DFT results

monoclinic Ag$_2$CdGeTe$_3$S (space group Cm, monoclinic), Cm order with 50% unlike pairs by DFT-HSE06 → energy per atom referenced to the P1-ordered phase with 67% unlike pairs 5.862 meV per atom
Zr3S2Te2Se2 (space group P1), P1 order with 40% unlike pairs by HSE06+D3(BJ) (remark: doubtful: it includes the strain energy of another functional's geometry) → energy per atom referenced to the P1-ordered phase with 67% unlike pairs -0.708 meV per atom